DFT results

When the reaction Cl(g) → Cl(surface) on bare Pd(111) following chlorine adsorption, 7.6 × 10¹⁴ cm⁻² Cl added (0.79 nm² cell) is calculated with RPBE//r2SCAN+rVV10 (remark: r2SCAN+rVV10 missed its lab check; its electronic state is in doubt; r2SCAN+rVV10's magnetism here may be an artefact), the integral reaction energy at this coverage, averaged from zero coverage is -2.18 eV.
We ran RPBE//r2SCAN+rVV10 on the reaction 1/2 H2(g) → H(surface) on bare Au(100) following hydrogen adsorption, 17.8 × 10¹⁴ cm⁻² H added (1.34 nm² cell) (remark: r2SCAN+rVV10 missed its lab check; a rebuilt layer, which a real surface needn't reach) and found that its integral reaction energy at this coverage, averaged from zero coverage is 0.35 eV and its average reaction energy from 11.9 per nm² to this coverage is 0.42 eV.
We ran rev-vdW-DF2//r2SCAN+rVV10 on the reaction Cl(g) → Cl(surface) on bare Rh(111) following chlorine adsorption, 12.1 × 10¹⁴ cm⁻² Cl added (0.75 nm² cell) (remark: r2SCAN+rVV10 missed its lab check; a rebuilt layer, which a real surface needn't reach; r2SCAN+rVV10's magnetism here may be an artefact) and found that its integral reaction energy at this coverage, averaged from zero coverage is -2.81 eV.
When the reaction HBr(g) → HBr(surface, split or whole) on initially bare amorphous Al2O3, after adsorbing 9.9 HBr per nm² (1.11 nm² cell) is calculated with rev-vdW-DF2//r2SCAN+rVV10 (remark: not checked against measurements; a rebuilt layer, which a real surface needn't reach; one patch of a glass that a learned potential made), the integral reaction energy at this coverage, averaged from zero coverage is -1.02 eV and the average reaction energy from 7.2 per nm² to this coverage is -0.52 eV.
We ran HSE06//r2SCAN+rVV10 on the reaction O(surface) + H2S(g) → S(surface) + H2O(g) on rearranged form of bare monoclinic ZrO2(001), after replacing 2.8 O per nm² by S (1.07 nm² cell) (remark: not checked against measurements) and found that its integral reaction energy at this coverage, averaged from zero coverage is -0.20 eV and its average reaction energy from 0.9 per nm² to this coverage is -0.17 eV.
When the reaction O(surface) + Cl2(g) → 2 Cl(surface) + 1/2 O2(g) on initially bare Cu2O(111) with 0.8 O per nm² removed and 2 Cl put in place of each (1.24 nm² cell) is calculated with HSE06//r2SCAN+rVV10 (remark: not checked against measurements; a rebuilt layer, which a real surface needn't reach), the integral reaction energy at this coverage, averaged from zero coverage is -1.75 eV.
We ran HSE06//r2SCAN+rVV10 on the reaction OH(surface) + HCl(g) → Cl(surface) + H2O(g) on restructured, hydroxylated tetragonal-phase SrTiO3(001) slab, SrO-terminated, with OH bridging pairs of Sr and lattice OH, 0.8 OH per square nanometre swapped for Cl (1.21 nm² cell) (remark: not checked against measurements) and found that its integral reaction energy at this coverage, averaged from zero coverage is -1.14 eV.
When the reaction HCl(g) → HCl(surface, split or whole) on surface formed by adsorbing HCl on bare MgO(100) at an areal density of 11.4 nm⁻² (1.41 nm² cell) is calculated with RPBE//r2SCAN+rVV10 (remark: not checked against measurements; a rebuilt layer, which a real surface needn't reach), the average reaction energy from 8.5 per nm² to this coverage is -0.21 eV.